compound	system	method	remark	Si 2p binding energy shift with respect to the same atom without the defect [eV]
Si3N4/Al0.25Ga0.75N (polar faces)	Si atom (bonded to 3 N at 1.77 to 1.86 Å; 0.0 Å from the defect's centre; 5.2 Å into the amorphous Si3N4 from the interface at the N face (000-1) of Al0.25Ga0.75N) at a Si dangling bond (backed by three N) (charge -1; 5.2 Å into the amorphous Si3N4 from the interface at the N face (000-1) of Al0.25Ga0.75N) in a stack	HSE06 ΔSCF	atoms' shifts narrowly missed their lab check; one small model of the interface; the frozen core made Si's shifts 12% too large in test molecules	-1.85